Computed values

[HSE] YPtAu2 (space group I-4m2, No. 119), neutral antisite platinum on the yttrium sublattice, 36-atom cell, μ_i = μ_i(pure element) (remark: doubtful: it includes the strain energy of another functional's geometry): E_f = 3.37 eV
[r²SCAN] MnN (space group I4/mmm, No. 139), arsenic atom occupying a manganese lattice site, site fraction 1/16: D(E) averaged from about 0.4 eV below to about 0.4 eV above E_F = 0.298 states/eV per atom, degree of spin polarisation around E_F = 8.15 %, net magnetic moment of the simulation cell (spin only) = 2.516 μ_B, largest atomic spin magnetic moment = 3.875 μ_B
[GGA-PBEsol] MgY3Ir3Zn2(010) surface (space group Amm2, No. 38), film 18.3 angstroms in thickness: specific surface energy = 1.55 J m-2
[HISS] Na4GaI5(100) surface (space group C2/m, No. 12), film 6.6 angstroms in thickness: ionization energy = 5.79 eV
[r²SCAN] Al5AsSb4 (space group I-4, No. 82), bismuth atom occupying an antimony lattice site, site fraction 1/16: ΔE_sub = 0.58 eV
[r²SCAN] Ti6MoFe (space group I4/mmm, No. 139), niobium atom occupying a molybdenum lattice site, site fraction 1/4: cell parameter a = 4.379 Å, c-axis lattice parameter = 13.24 Å, mean dopant–neighbour distance over the 8 closest atoms = 2.664 Å, ΔV/V (per-atom volumes) = 0.545 %
[DFT-LDA] Zr2CoNi (space group P21/m): D(E) averaged from about 0.4 eV below to about 0.4 eV above E_F = 0.820 states/eV per atom
[r2SCAN+rVV10] V3Al (space group P4/mmm, No. 123), tantalum atom occupying a vanadium lattice site (9-fold site), x_Ta = 16.7%: D(E) averaged from about 0.4 eV below to about 0.4 eV above E_F = 0.771 states/eV per atom